Calculated properties

optB86b-vdW gives Mg2TiO4 in P-3m1 (on the lattice of Mg2SiO4) a computed direct gap Eg,dir of 4.606 eV. RPBE predicts that NbCo₂Ni in P4/mmm, #123 (cell parameters taken from NbCo₂Al) (remark: doubtful: the run may have ended in a false, metastable or unconverged electronic or spin state) has a density of states N(E) averaged over approximately EF ± 0.2 eV of 2.397 states/eV per atom, an avg. Fermi velocity vF of 1.580 10⁵ m/s and a maximum local spin moment of 0.000 μB. RPBE gives Hg₅S₂Se₂Te in R3m, #160 a heat of formation of -0.29 eV/atom. LDA+U gives NaGdO₂ in I4₁/amd, #141 ((001) plane strained biaxially by +2%) a maximum local spin moment of 6.862 μB.